Calculated properties

ZrHfPb2O6 [P4mm], (1,1) superlattice by DFT-PBEsol → crystallographic density Dx 9.115 g/cm3, mean nearest-neighbor separation 2.134 Å, lattice parameter a 4.107 Å, c 8.425 Å, average bond length from Hf to its 6 closest atoms 2.077 Å, average bond length from Zr to its 6 closest atoms 2.092 Å
GeSSe [P3m1] by PBE+D3(BJ) → crystallographic density Dx 4.885 g/cm3, mean nearest-neighbor separation 2.481 Å, lattice parameter a 3.510 Å, c 5.851 Å, average bond length from Ge to its 6 closest atoms 2.494 Å; vs expt.: GeSSe (α): density 4 g/cm³
AlScN2 [I4_1/amd] by DFT-PBEsol → crystallographic density Dx 4.191 g/cm3, mean nearest-neighbor separation 2.037 Å, lattice parameter a 4.355 Å, c 8.352 Å, average bond length from Al to its 6 closest atoms 2.116 Å
SnGeTe2 [P3m1], 3 + 3 superlattice by DFT-PBEsol → crystallographic density Dx 6.467 g/cm3, mean nearest-neighbor separation 2.951 Å, lattice parameter a 4.290 Å, c 21.58 Å, average bond length from Ge to its 6 closest atoms 2.994 Å, average bond length from Sn to its 6 closest atoms 3.140 Å
SnMg2SiO6 [R3] by DFT-PBEsol → crystallographic density Dx 4.924 g/cm3, mean nearest-neighbor separation 1.878 Å, lattice parameter a 5.051 Å, c 13.34 Å, average bond length from Mg to its 3 closest atoms 2.018 Å
GaAlN2 [Pmc2_1], (1,1) superlattice by DFT-PBE → crystallographic density Dx 4.618 g/cm3, mean nearest-neighbor separation 1.919 Å, lattice parameter a 3.175 Å, b-axis lattice constant 5.490 Å, c 5.145 Å, average bond length from Ga to its 4 closest atoms 1.971 Å
Sc2MgO4 [I4/mmm] by DFT (r2SCAN) → crystallographic density Dx 3.919 g/cm3, mean nearest-neighbor separation 1.890 Å, lattice parameter a 3.727 Å, c 10.87 Å, average bond length from Sc to its 9 closest atoms 2.467 Å
PtInNb6 [P-4m2], (2,2) superlattice by DFT (r2SCAN) → crystallographic density Dx 10.04 g/cm3, mean nearest-neighbor separation 2.647 Å, lattice parameter a 5.217 Å, c 10.55 Å, average bond length from Pt to its 12 closest atoms 2.898 Å, average bond length from In to its 12 closest atoms 2.957 Å
Sn2Pb2SeSTe2 [P4/mmm], (2,2) superlattice by DFT (LDA) → crystallographic density Dx 7.349 g/cm3, mean nearest-neighbor separation 3.028 Å, lattice parameter a 4.337 Å, c 24.46 Å, average bond length from Se to its 6 closest atoms 3.088 Å, average bond length from S to its 6 closest atoms 3.039 Å
Ni2CoFeB4 [Pmm2], (1,1) superlattice by DFT (LDA) → crystallographic density Dx 7.566 g/cm3, mean nearest-neighbor separation 1.929 Å, lattice parameter a 2.830 Å, b-axis lattice constant 2.977 Å, c 7.176 Å, average bond length from Fe to its 7 closest atoms 2.095 Å
LiNaSb2Se4 [Pmm2], (3,3) superlattice by DFT (r2SCAN) → crystallographic density Dx 4.980 g/cm3, lattice parameter a 5.757 Å, b-axis lattice constant 12.17 Å, c 8.412 Å, average bond length from Li to its 6 closest atoms 2.911 Å, average bond length from Na to its 6 closest atoms 2.962 Å
SnIn3PdCuAu2 [Pmm2], (1,1) superlattice by DFT-PBE → crystallographic density Dx 10.43 g/cm3, mean nearest-neighbor separation 2.795 Å, lattice parameter a 3.614 Å, b-axis lattice constant 4.274 Å, c 10.59 Å, average bond length from Cu to its 9 closest atoms 2.825 Å
SnZrSr2O6 [P4/mmm] by DFT-PBE → crystallographic density Dx 5.622 g/cm3, mean nearest-neighbor separation 2.236 Å, lattice parameter a 5.844 Å, c 4.162 Å, average bond length from Sr to its 12 closest atoms 2.929 Å
Al2GaInN4 [I-4], (3,3) superlattice by DFT-PBE → crystallographic density Dx 5.048 g/cm3, mean nearest-neighbor separation 1.950 Å, lattice parameter a 4.606 Å, c 27.40 Å, average bond length from Ga to its 4 closest atoms 2.000 Å, average bond length from In to its 4 closest atoms 2.151 Å
ZnCd3S2TeSe [Pm], (2,2) superlattice by DFT-PBE → crystallographic density Dx 5.032 g/cm3, mean nearest-neighbor separation 2.523 Å, lattice parameter a 7.403 Å, b-axis lattice constant 4.283 Å, c 14.22 Å, lattice angle β of the conventional cell 99.79 °
Zn2Mg2S2SeTe [P1], (2,2) superlattice by DFT-PBE → crystallographic density Dx 3.766 g/cm3, mean nearest-neighbor separation 2.453 Å, lattice parameter a 6.699 Å, b-axis lattice constant 7.143 Å, c 8.294 Å, average bond length from Zn to its 4 closest atoms 2.481 Å